Calculated properties

Formula & Symmetry & System & Theory & Remark & Result \\
\hline
Li$_{2}$SrZn$_{2}$Ge$_{2}$ & R$\bar{3}$m, no. 166 & (0001) face & DFT (r2SCAN) & - & work function Φ 2.8 eV \\
La(CN$_{2}$)Cl & P2$_{1}$/m, no. 11 & - & hybrid DFT (HSE06) & - & net spin moment 0.0 μ_B/atom \\
LiHg$_{2}$GaS$_{4}$ & I$\bar{4}$2m, no. 121 & - & DFT (r2SCAN) & - & D$_{calc}$ 5.49 g cm⁻³; signed distance to the hull of all other phases (positive above) 21 meV atom⁻¹; cohesive energy (E$_{coh}$) 2.84 eV per atom \\
AcPt$_{3}$ & P6$_{3}$/mmc, no. 194 & - & DFT (r2SCAN) & - & shear modulus 53 GPa; elastic modulus 144 GPa \\
Ba$_{2}$Nd$_{3}$Te$_{6}$ & C2/m, no. 12 & - & r2SCAN+rVV10 & 4f moments left out & net spin moment 0.0 μ_B/atom \\
Hg$_{3}$SeF$_{4}$ & Cc, no. 9 & - & phonons at Γ and the response to a field (r2SCAN+rVV10) & - & zero-frequency dielectric constant ε(0) given to AMSET 10.9; effective PO phonon energy ħω_PO 27 meV \\
ZnGa2SnP4 & I-42m & - & DFT (r2SCAN) & - & calculated band gap 1.6 eV \\
Ra$_{2}$Y$_{2}$O$_{5}$ & Pbam, no. 55 & - & DFT (r2SCAN) & - & D$_{calc}$ 7.03 g cm⁻³; signed distance to the hull of all other phases (positive above) 32 meV atom⁻¹; cohesive energy (E$_{coh}$) 6.09 eV per atom \\
ScZr2N3 & Immm & - & r2SCAN with the coupling to phonons & - & linear specific heat coefficient at the r2SCAN level 5.33 mJ/(mol K²) \\
Sc$_{2}$AgSi$_{2}$ & P4/mbm, no. 127 & - & DFT (r2SCAN) & - & D$_{calc}$ 4.74 g cm⁻³; signed distance to the hull of all other phases (positive above) 34 meV atom⁻¹; cohesive energy (E$_{coh}$) 4.71 eV per atom; density of states at the Fermi level 0.51 per eV per atom \\
CaSn$_{4}$Te$_{5}$ & R$\bar{3}$m, no. 166 & temperature: 900, bands: hse06, carriers: electrons, doping: 19 & strained cells' levels (r2SCAN, without spin-orbit coupling) & - & electron deformation potential 3.6 eV \\
MgMnTe2 & I-42d & - & hybrid DFT (HSE06) & - & calculated minimum direct band gap 3.32 eV; calculated band-gap energy (incl. SOC) 3.10 eV \\
BaBi2O6 & P-31m & gap: HSE06, wavelength: 589, thickness: 500 & r2SCAN with independent particles and HSE06's gap, at 589 nm & - & sub-direct-gap refractive index n(589 nm) 2.04; double refraction at 589 nm (if that is longer than the direct-gap wavelength) 0.073 \\
Y$_{4}$GeSe$_{3}$ & I4/mmm, no. 139 & (100) face & DFT (r2SCAN) & - & work function Φ 2.8 eV \\
TaRhGe & Pnma, no. 62 & - & G₀W₀@HSE06 with spin-orbit coupling & - & E$_{inv}$ (G0W0, negative for inverted bands) -0.35 eV; energy margin of the topological classification (G0W0) 0.18 eV \\
SmMn$_{6}$Sn$_{6}$ & P6/mmm, no. 191 & (11$\bar{2}$0) face & DFT (r2SCAN) & - & surface energy per unit area 0.9 J m⁻² \\
HgZn$_{2}$Te$_{3}$ & Cc, no. 9 & - & strained cells' levels (r2SCAN, without spin-orbit coupling) & - & electron deformation potential 6.5 eV \\
LaZn5 & P6/mmm & (0001) surface & DFT (r2SCAN) & - & surface energy per unit area 1.2 J m⁻² \\
Ca2HfO4 & Pbam & - & DD-r2SCANH with spin-orbit coupling & - & calculated band gap 6.7 eV \\
Hf$_{3}$C$_{2}$O & Immm, no. 71 & - & DFT (r2SCAN) & with spin-orbit coupling & signed distance to the hull of all other phases (positive above) 51 meV atom⁻¹ \\
CuV$_{2}$O$_{6}$ & P$\bar{1}$, no. 2 & - & derived from displacements and Berry phases for the dielectric response (r2SCAN+U) & - & frequency of the softest polar mode 109 cm-1 \\
Mn2Au5 & C2/m & (001) surface & DFT (r2SCAN) & - & work function Φ 4.8 eV \\
ZnGeAsP & Cc, no. 9 & temperature: 600, bands: hse06, carriers: electrons, doping: 19 & perturbation theory (r2SCAN) & - & ε$_{∞}$ used in AMSET 11.8 \\
Au2HgIn2Sn & P-4m2 & - & isotropic Eliashberg theory in r2SCAN & - & isotropic Eliashberg T$_{c}$ 0.4 K \\